[r2SCAN with spin–orbit coupling] C7H5NO3S in #14: valence spin splitting = 0.00 meV, valence spin splitting coefficient α = 0.00 eV Å, conduction spin splitting = 0.00 meV, conduction spin splitting coefficient α = 0.00 eV Å
[r2SCAN with spin–orbit coupling] C15H17FN2O2 in #2: valence spin splitting = 0.00 meV, valence spin splitting coefficient α = 0.00 eV Å, conduction spin splitting = 0.00 meV, conduction spin splitting coefficient α = 0.00 eV Å